Q: What does DFT-PBE give for the (010) surface of PdNiGeSi (space group Pmc21) (6.1 Å film)?
A: The mean distance to the nearest neighbour is 2.373 Å, the distance between the film's outermost nuclei is 4.764 Å and the shortest distance between two atoms is 2.339 Å.

Q: What does DFT-PBEsol give for Cs3P2Br7Cl2 (space group Cm)?
A: The volume is 32 Å³/atom.

Task: estimate the DFT-r2SCAN result for In$_2$AlP$_2$Sb (space group No. 164).
Answer: lattice constant a 3.820 Å, lattice constant c 10.20 Å, density 5.670 g/cm³, mean distance to the nearest neighbour 2.715 Å and shortest distance between two atoms 2.593 Å

Q: What does DFT-PBEsol give for ordered Zr$_{0.5}$Ti$_{0.5}$Si(100) (space group No. 31) (film thickness 3.7 Å)?
A: The surface energy is 2.1 J/m2.